1. β-Si3N4, Sb replacing Si, charge +1, atom: N with 2 Si at 1.73 to 1.74 Å and 1 Sb at 1.93 Å, 1.9 Å from the defect: r²SCAN ground-state q_Bader(N) -2.01 e, defect-induced change in the Bader charge on nitrogen 0.30 e
2. AlN(10-10) fully covered with Al-NH2 and N-H groups (one NH2 per top Al, one H per top N), surface N atom (bonded to 3 Al, and to Al of the adsorbate; 1.7 Å below the adsorbate-free surface's top heavy atom) beside the adsorbed product of the step N-H* + AlMe2Cl → N-AlMeCl* + CH4, adsorbed at an areal density of 1.08/nm²: r2SCAN on r2SCAN+rVV10 geometries (remark: the product may have lower forms) Bader atomic charge q(N) in the electronic ground state -2.41 e, net Bader charge of the core-ionized nitrogen atom, core-hole charge included -1.78 e
3. α-cristobalite SiO2(101) with a surface NH2 density of 4.9 nm⁻², N atom (in C9H24HfN3; bonded to 2 C and Hf; accepting an H bond from N) of the adsorbed product of the step N-H* + Hf(NEtMe)4 → N-Hf(NEtMe)3* + HNEtMe, adsorbed at an areal density of 0.61/nm²: r2SCAN on r2SCAN+rVV10 geometries (remark: one of several forms of this termination; the surface is metastable, as it has a lower form; the product may have lower forms) Bader atomic charge q(N) in the electronic ground state -1.31 e, net Bader charge of the core-ionized nitrogen atom, core-hole charge included -1.20 e, screening electrons gained by the adsorbate with the core hole (Bader count, which overstates charge transfer) 0.13
4. wurtzite GaN (P63mc), Mg replacing Ga, defect charge of -1: r²SCAN average net Bader charge of 4 nitrogen atoms at a distance of 2.0 Å from the defect centre -1.72 e, average net Bader charge of 11 gallium atoms at a distance of 3.2 Å from the defect centre 1.61 e